ZnAu3Ba3 [Cmcm] by r2SCAN+rVV10 => calculated electronic band gap 0.00 eV